First-principles data

Task: estimate the DFT-r2SCAN result for GaV2C (10-10) (P6_3/mmc) (5.0 Å thick layer).
Answer: computed electronic band gap 0.00 eV

Q: What does optB88-vdW give for a Zn dopant on an Au site in Bi6AuPd3Sb2 (R-3) (on 1 of 4 sublattice sites) (remark: doubtful: it includes the strain energy of another functional's geometry)?
A: The substitutional energy is 0.43 eV.

Q: What does DFT-HSE06 give for the (100) surface of SrSeO4 (Cmcm) (11.2 Å film)?
A: The E_surf is 0.25 J m⁻².

Task: estimate the MACE-MPA-0 (machine-learned potential) result for Pb substituting for Ge in SrRh2SiGe (I4mm) (1 in 5).
Answer: substitutional energy 1.40 eV

Q: What does DFT (LDA) give for 1T-platinum diselenide (P-3m1)?
A: The electronic DOS in a window of about ±0.4 eV centered on the Fermi energy is 0.267 states/eV per atom.

Task: estimate the DFT (LDA) result for Ni2ZrSi2 (I4/mmm).
Answer: electronic DOS in a window of about ±0.2 eV centered on the Fermi energy 0.575 states/eV per atom

Task: estimate the DFT-HSE06 result for PbSn3Zn2Rh8Fe2 (I4/mmm) (remark: doubtful: it includes the strain energy of another functional's geometry).
Answer: E_form -0.57 eV/atom

Task: estimate the DFT-PBEsol result for AuScBaS3 (Cmcm).
Answer: shear sound speed (polycrystalline) 2.343 km/s and θ_D from the mean sound velocity 278.2 K

Task: estimate the DFT-PBEsol result for FeCaBa2O6 (110) (Fm-3m) (5.8 Å thick layer).
Answer: E_surf 1.00 J m⁻²

Task: estimate the DFT-r2SCAN result for an Y dopant on an In site in In2Au (Fm-3m) (on 1 of 16 sublattice sites).
Answer: electronic DOS in a window of about ±0.4 eV centered on the Fermi energy 0.339 states/eV per atom

Q: What does rev-vdW-DF2 give for a B dopant on a Si site in ZnAg2SiTe4 (I-42m) (on 1 of 5 sublattice sites) (remark: doubtful)?
A: The substitutional energy is 1.06 eV.

Q: What does DFT-HSE06 give for NiCo2Fe2 (11-20) (R3m) (4.9 Å thick layer)?
A: The electronic DOS in a window of about ±0.2 eV centered on the Fermi energy is 0.181 states/eV per atom, the near-E_F spin polarization is -3.45 % and the largest local spin magnetic moment μ_spin is 3.370 Bohr magnetons.